First-principles data

r²SCAN+rVV10 gives the reaction O-SiHCl2* + N2O → O-SiCl2(OH)* + N2 (oxidant's insertion; following O-H* + SiHCl3 → O-SiHCl2* + HCl; the grafted Si is bonded to one O of the surface) on α-cristobalite SiO2(101) with 4.9 single silanols per nm² (1.63 nm² cell) a TS partial charge on the reacting H atom (Hirshfeld partitioning) of -0.03 e, a TS partial charge on the reacting N atom (Hirshfeld partitioning) of 0.18 e, a TS partial charge on the reacting O atom (Hirshfeld partitioning) of -0.11 e, a post-reaction HOMO level of the slab relative to E_vac (any gaseous by-product removed) of -7.65 eV and an E_LUMO of the reacted slab vs. vacuum (any gas-phase product removed) of -1.19 eV.